Computed values

Compound  Space group  Functional  Result
V-Pd-Cu compound VPd₂Cu  P4/mmm, #123  DFT-r2SCAN  density 10.01 g/cm³; mean distance to the nearest neighbour 2.653 Å; lattice constant a 2.731 Å; lattice constant c 7.280 Å; mean distance from the Cu site to its 12 nearest neighbours 2.679 Å
Ge₆S₅Te  C2/m, #12  DFT-r2SCAN  density 4.677 g/cm³; mean distance to the nearest neighbour 2.573 Å; lattice constant a 6.681 Å; lattice constant b 12.00 Å; lattice constant c 6.812 Å; β of the conventional cell 109.8 °
magnesium niobium nitride (Mg₃NbN₃)  Cmcm, #63  DFT-PBEsol  density 3.807 g/cm³; mean distance to the nearest neighbour 2.025 Å; lattice constant a 7.835 Å; lattice constant b 10.41 Å; lattice constant c 4.446 Å; mean distance from Nb to its 3 nearest neighbours 1.927 Å
Nb-Cu compound Nb₃Cu  Pm3̄n, #223  DFT-r2SCAN  density 8.568 g/cm³; mean distance to the nearest neighbour 2.625 Å; lattice constant a 5.100 Å; mean distance from the Cu site to its 12 nearest neighbours 2.851 Å
Zr4V2CN5  P3m1  DFT-r2SCAN  density 6.879 g/cm³; mean distance to the nearest neighbour 2.194 Å; lattice constant a 3.074 Å; lattice constant c 16.19 Å; mean distance from the Zr site to its 6 nearest neighbours 2.272 Å
V-Mo-Co compound V₂MoCo₉  P3̄m1, #164  DFT-r2SCAN  density 9.376 g/cm³; mean distance to the nearest neighbour 2.459 Å; lattice constant a 4.955 Å; lattice constant c 6.066 Å; mean distance from V to its 12 nearest neighbours 2.472 Å; mean distance from Mo to its 12 nearest neighbours 2.488 Å
rubidium mercury selenide (Rb₂HgSe)  Fm3̄m, #225  DFT-HSE06  density 5.133 g/cm³; mean distance to the nearest neighbour 3.617 Å; lattice constant a 8.354 Å; mean distance from the Rb site to its 8 nearest neighbours 3.617 Å
Pt₆Ge₂S  P6̄2m, #189  DFT-r2SCAN  density 15.80 g/cm³; mean distance to the nearest neighbour 2.386 Å; lattice constant a 6.917 Å; lattice constant c 3.420 Å; mean distance from the Pt site to its first shell of neighbours 2.841 Å